Simulation summary

monoclinic Pd₂AgSn₈ (space group C2/m, No. 12) by r2SCAN meta-GGA → density of states within about 0.4 eV of the Fermi energy 0.408 states/eV per atom
monoclinic Mo₂Mn₂VCo (space group C2/m, No. 12) by r2SCAN meta-GGA → polycrystalline transverse sound velocity 3.594 km s⁻¹, Debye temperature from elastic constants 516.5 K
tetragonal IrNi₂Ge (space group P4/mmm, No. 123), copper at the iridium position (CuIr), 1 in 8 by DFT (PBEsol) → density of states within about 0.4 eV of the Fermi energy 0.810 states/eV per atom
rhombohedral Pt₃B₂ (space group R3̄c, No. 167) by r²SCAN+rVV10 (remark: doubtful: it includes the strain energy of another functional's geometry) → E_f -0.2 eV atom⁻¹
tetragonal AgInTe₂ (space group I4̄2d, No. 122), hafnium at the indium position (HfIn), 1 in 8 by vdW-DF2 (remark: doubtful: it includes the strain energy of another functional's geometry) → substitutional energy -0.3 eV
La5GaSe4 (space group I4/m), (100) surface, 19.2 Å film by r²SCAN+D4 → density of states within about 0.2 eV of the Fermi energy 0.449 states/eV per atom
monoclinic V₄CrRh (space group P2/m, No. 10) by DFT (PBEsol) → V/N 13 Å^3/atom
trigonal La₃AuAl₃Si₂ (space group P31m, No. 157), neutral lanthanum-on-aluminum antisite (LaAl), 27-atom cell, from the pure elements by HSE06 hybrid DFT (remark: doubtful: it includes the strain energy of another functional's geometry) → ΔEf 1.2 eV